Calculated properties

| compound | symmetry | system | theory | remark | result |
|---|---|---|---|---|---|
| O₃RbTa | Amm2 | - | HSE06 on r2SCAN+rVV10 geometries | one mode may be slightly unstable | calculated band gap 3.60 eV |
| polar Pca2₁ orthorhombic HfO₂ | - | (011) layer, 0% biaxial strain, lowest polarization-inversion path found with no constraint on the path, 32 formula units | HSE06 on r2SCAN+rVV10 geometries | - | calculated band gap (at the transition state) 6.15 eV |